Calculated properties

a freestanding ZrO₂ membrane with (001) faces and 6 cation layers, derived from the polar oIII polymorph (Pca2_1) (c-axis polarization, 1×2 cell (53 Å²) containing 1 O vacancy and 1 Zn in place of Zr, the dopants in the outermost cation plane on the P− side, with 2 OH⁻ adsorbed on P+ and 2 H⁺ on P−) was studied in r2SCAN+rVV10 (remark: not checked against measurements; sensitive to the arrangement of H; the k-mesh can miss a band edge), where its IP of the P+ surface equals 6.46 eV, its IP (P⁻ surface) equals 6.45 eV, its E_vac − E_CBM at the positive polar face equals 2.67 eV, its electron affinity E_vac − E_C on the side with negative bound polarization charge equals 2.67 eV and its calculated energy gap (counting any surface states) equals 3.79 eV.
Within HSE06 ΔSCF, a Ga atom (bonded to 1 H at 1.60 Å and 3 O at 1.81 to 1.88 Å; bonded to the added H; 0.6 Å into the β-Ga2O3 from the interface) at interstitial H (charge -1; 1.1 Å into the β-Ga2O3 from the interface) in a stack of amorphous SiO₂ on the (2̄01) surface of β-Ga₂O₃ (remark: atoms' shifts narrowly missed their lab check; one small model of the interface; includes a wider rearrangement of the stack; a lower structure may be missing) is found to have a defect-induced shift in the Ga 2p binding energy of the same atom of -0.99 eV.
Within harmonic transition-state theory on optB88-vdW//rev-vdW-DF2, the reaction Ru(C2H5)Cp(CO)2* + H* → RuCp(CO)2* + C2H6* on Ru(10-15) precovered with 11.8 H per nm² (1.69 nm² surface supercell) (remark: the same calculation in rev-vdW-DF2 missed its lab check on clean surfaces' barriers; may be too fast, as any rise to the separated fragments isn't counted) is found to have a common logarithm of the rate constant of the forward reaction in s⁻¹ per site, at 200 °C and unit coverages of 1.5, a common logarithm of the rate constant of the forward reaction in s⁻¹ per site, at 300 °C and unit coverages of 3.6 and a common logarithm of the rate constant of the forward reaction in s⁻¹ per site, at 400 °C and unit coverages of 5.0.
An O atom (bonded to 1 In and 2 Zn; to 2 In and 2 Zn without the defect; 2.78 Å from the defect) at interstitial H (charge -1; as a hydroxyl; nearest metals Zn at 2.5 Å, Zn at 2.5 Å, In at 2.6 Å, In at 2.9 Å and In at 3.1 Å) in amorphous In-Zn oxide (In:Zn = 1:1) was studied in r2SCAN meta-GGA (remark: not checked against measurements; a learned potential made the glass; it may ionize in a larger cell; metals trap two of the electrons, and in HSE06 such forms are almost never as stable as charge +1; includes a lasting rearrangement of the glass; without the cell's charged background, about 0.2 eV higher per unit of positive charge; with the core hole its sign may differ), where its initial-state O 1s core-level shift (CLS) from the mean O binding energy in the defect-free film equals -0.18 eV and its ΔE_B(O 1s, initial state) with respect to the same site in the defect-free cell equals -0.23 eV.
Within DFT (PBEsol), the band of the bend of OH bonded to Al (one mode per cell) at the reacting site after the step O-AlMe(OiPr)* + H2O → O-Al(OH)(OiPr)* + CH4 (earlier: AlMe2(OiPr) monomer binds at O-H and loses Me as CH4) on a-InGaZnO₄ (6.9 OH/nm²) (1.2 nm² supercell) (remark: such values missed their lab check in r2SCAN+rVV10; one small patch, and a learned potential made the glass; the product may have lower forms) is found to have a harmonic frequency of 629 cm^-1.
α-In₂Se₃-type AlInS₃ QL, atomic order S-Al-S-In-S (bottom first) (coherent P reversal, clamped lattice, initial state: fourfold metal bottom, sixfold top, s = path length in all-atom coordinates, polar form = fourfold metal below) was studied in r2SCAN+rVV10 (remark: not checked against measurements), where its energy relative to the initial state at s = 4.45 Å equals 309.0 meV per 5-atom cell.
An O atom (bonded to 3 Ga at 1.81 to 2.05 Å) in am-Ga₂O₃ (defect-free, melt-quenched sample 7) was studied in LAK on r2SCAN geometries (remark: such values missed their lab check; a learned potential made the glass), where its ¹⁷O C_Q equals 4.43 MHz.
An O atom (bonded to 2 Ga at 1.87 to 1.89 Å and 1 Ti at 2.12 Å; bonded to the added Ti; 4.1 Å into the amorphous InGa3Zn2O8 from the interface) at Ti on Ga's site with added H (charge +2; 2.7 Å into the amorphous InGa3Zn2O8 from the interface) in a stack of HfO₂ on InGa₃Zn₂O₈ (both amorphous) was studied in r2SCAN ΔSCF on HSE06 geometries (remark: atoms' shifts narrowly missed their lab check; one small model of the interface; includes a wider rearrangement of the stack), where its defect-induced shift in the O 1s binding energy of the same atom equals -0.83 eV.
Within HISS, a Mg dopant on a Si site complexed with a Hf dopant on a Si site in β-trisilicon tetranitride (net magnetization 0 μB (q = 0), 1 μB (q = -1)) (remark: a lower electronic state was found; other motions may carry the capture; the carrier moves to other atoms on the way, and a lower barrier may exist; one vibration describes it poorly; such barriers missed their lab check, and real ones can be far lower) is found to have a Marcus activation energy for electron capture by the defect in charge state 0 of 0.52 eV.
A Cu interstitial complexed with a Mg dopant on an Al site in α-aluminum(III) oxide [#167] (charge +1, spin 1/2, about C1 symmetry, nucleus: O with 4 Al at 1.90 to 2.08 Å and 1 Cu at 2.09 Å, 2.09 Å from the atom with the most spin) was studied in DD-PBE0 on HSE06 geometries, where its ¹⁷O A_iso equals 4.16 MHz, its A_dip(¹⁷O) (A∥ = A_iso + 2A_dip) equals -0.63 MHz, its eQV_zz/h at the ¹⁷O nucleus equals 2.11 MHz and its N↑ − N↓ in the atom's Voronoi cell equals -0.005 electrons.
A freestanding (110) thin film (t = 1.1 nm) of cubic Ni (nickel) [#225] (9-layer slab at 300 K, current in the [11̄0] direction, from site projections within atomic spheres) was studied in DFT (PBEsol), where its G_layer/G_total (ballistic, layer 1 from the top) equals 11.8 %, its G_layer/G_total (ballistic, layer 2 from the top) equals 11.8 %, its G_layer/G_total (ballistic, layer 3 from the top) equals 9.5 %, its G_layer/G_total (ballistic, layer 4 from the top) equals 11.0 % and its G_layer/G_total (ballistic, layer 5 from the top) equals 11.8 %.
Si-Ge bond breaking by OH⁻(aq) in SiGe modeled as a Si(GeH₃)(OH)₂-GeH₃ cluster (1 explicit waters beyond the reactants, c(etchant) = 1 mol/L, associative) was studied in LC-ωPBE-D3(BJ)/SMD//B3LYP-D4 (remark: this method missed its lab check; the change with temperature is unreliable; with so few waters the barrier may be far off; ωB97M-V's barriers for Ge and SiGe are far above those from measured etch rates), where its lg(k/s⁻¹) per bond from Eyring theory at 80 °C and c(etchant) = 1 mol/L equals 5.0.
the reaction HfCp2Cl2(g) + 15/8 SiH3Cl(g) → HfSi(s) + 13/8 CpH(g) + 7/8 SiCl2(g) + 15/16 C2H4(g) + 17/8 HCl(g) was studied in optB88-vdW//rev-vdW-DF2 (remark: this method missed its lab check, putting depositions too far uphill), where its ΔE_rxn (electronic) equals 4.99 eV, its reaction free energy ΔG(T = 200 °C, p_i = 1 bar for each gas) equals 3.09 eV, its reaction free energy ΔG(T = 300 °C, p_i = 1 bar for each gas) equals 2.68 eV and its reaction free energy ΔG(T = 400 °C, p_i = 1 bar for each gas) equals 2.29 eV.
A P dopant on a Te site complexed with an Al dopant on a Zn site in sphalerite zinc telluride (charge 0, C3v symmetry, local vibrational mode: the 3rd highest of 6 found about its light atoms, 2-fold degenerate) was studied in PBEsol at r2SCAN's lattice (remark: the defect has a further local mode, which wasn't calculated; further local modes may be missing), where its harmonic frequency calculated in the 64-atom host supercell with one k-point equals 264 cm^-1.
Within r2SCAN+rVV10, SiH₂Cl₂ on AlN(101̄0) capped by one F per surface Al and one H per surface N (not dissociated, surface concentration 1.08E14 cm-2) (remark: at best metastable, as a reacted form is lower in r2SCAN+rVV10) is found to have a net Bader charge of the adsorbate of 0.04 e and a VL shift upon adsorption of -0.63 eV.
Within DD-PBE0 on HSE06 geometries, a Si dopant on a B site complexed with a Be dopant on a B site in h-boron nitride (at the measured lattice, charge -1, spin 1/2, about C1 symmetry, nucleus: N with 3 B at 1.44 to 1.45 Å, 3.78 Å from the atom with the most spin) (remark: this charge is never the stable one) is found to have an isotropic part of the nitrogen-14 hyperfine tensor of 2.42 MHz, a ¹⁴N anisotropic hyperfine constant b (A∥ = a + 2b) of 0.41 MHz, a ¹⁴N quadrupole coupling constant e²qQ/h of -0.14 MHz and a N↑ − N↓ in the atom's Voronoi cell of 0.011 electrons.